Crystal; Case; Theory; Result
bare MgO(100); ligand transfer O* + CH3COCl → O-CO(CH3)* + Cl*, which hands Cl to a top Mg atom (originally bonded to 5 O), 1.41 nm² cell; r²SCAN+rVV10; "Bader charge of the reacting Mg atom at the transition state 1.75 e; Bader charge of the reacting O atom at the transition state -1.56 e; Bader charge of the reacting C atom at the transition state 1.23 e; Bader charge of the reacting Cl atom at the transition state -0.39 e"
MgF2(110); ligand transfer F* + SOCl2 → Cl* + SOFCl, which hands Cl to a top Mg atom (originally bonded to 5 F), 1.58 nm² cell; r²SCAN+rVV10; "Bader charge of the reacting Mg atom at the transition state 1.79 e; Bader charge of the reacting F atom at the transition state -0.74 e; Bader charge of the reacting S atom at the transition state 1.99 e; Bader charge of the reacting Cl atom at the transition state -0.77 e"